| crystal | functional | remark | reaction barrier measured from the adsorbed reactant [eV] |
|---|---|---|---|
| CH$_{3}$C(CH$_{3}$)N* → CH$_{3}$C(CH$_{2}$)N* + H* on Co/Si-terminated CoSi(100) | rev-vdW-DF2 | this method missed its lab check | 1.00 |
| CH$_{3}$C(CH$_{2}$)O(a) → CH$_{3}$C(CH)O(a) + H(a) on the Ru(0001) facet | optB88-vdW//rev-vdW-DF2 | the same calculation in rev-vdW-DF2 missed its lab check | 0.34 |
| dissociation of adsorbed CCN into C2* and N* on Si-terminated Mo$_{3}$Si(110) | RPBE//rev-vdW-DF2 | - | 1.34 |
| the reaction CH* → C* + H* on Mo/N-terminated β-Mo2N(001) | r2SCAN+rVV10//rev-vdW-DF2 | the same calculation in rev-vdW-DF2 missed its lab check | 0.53 |